First-principles data

1. B1 CGe, -1.5% (001) biaxial strain: DFT-r2SCAN lowest ω_opt(Γ) (< 0 if imaginary) -173.9 1/cm
2. B₂GaN₂P (P3m1), at 15 GPa: PET-OMat-S (machine-learned potential) lowest ω_opt(Γ) (< 0 if imaginary) 116.5 1/cm
3. L12 Al₃Y: DFT-r2SCAN lowest ω_opt(Γ) (< 0 if imaginary) 178.8 1/cm
4. O₆PbSc₂Zr (P4/mmm): SevenNet-0+D3(BJ) (machine-learned potential) lowest ω_opt(Γ) (< 0 if imaginary) -277.2 1/cm